Simulation summary

Calculations on gaseous OsCp (name: (cyclopentadienyl)osmium) with ωB97X-D3(BJ) (remark: a structure keeps a stray imaginary mode) yield an Os(center)–C(ligand) distance of 2.120 angstrom.